crystal, symmetry, system, functional, remark, result
tetragonal InAgGeO4, I-4, "neutral Va_{Ge} defect, 28 atoms/cell", GGA-PBEsol, "doubtful: the moment doesn't fit the electron count, so bands are partly filled on this k-mesh", total magnetization of the cell 1.644 μ_B; largest atomic spin magnetic moment 0.162 μ_B
cubic Ca2RbCsH6, Fm-3m, -, RPA@r2SCAN, -, ΔH_mix relative to RbCaH3 (Pm-3m) and CsCaH3 (Pm-3m) 1.947 meV per atom
orthorhombic Ag5Pd6Mg, Cmmm, -, r2SCAN+D3(BJ)-ATM, -, density of states N(E) averaged over approximately E_F ± 0.4 eV 0.401 states/eV per atom
tetragonal Cu3Ag7(110) slab, P4mm, slab thickness = 4.0 Å, optPBE-vdW, -, density of states N(E) averaged over approximately E_F ± 0.2 eV 0.327 states/eV per atom